Simulation summary

Task: estimate the DFT (LDA) result for CrMnFeNi5 (Immm) (remark: doubtful: it includes the strain energy of another functional's geometry).
Answer: formation energy from the elements 0.01 eV per atom

Task: estimate the PET-OMat-S (machine-learned potential) result for Sc3Y4 (#139).
Answer: formation energy from the elements 0.06 eV per atom

Task: estimate the r2SCAN-L result for Co2WSi2 (I4/mmm) (remark: doubtful: it includes the strain energy of another functional's geometry).
Answer: formation energy from the elements -0.06 eV per atom

Task: estimate the DFT (r2SCAN) result for Br5Ca4P (#12).
Answer: formation energy from the elements -2.22 eV per atom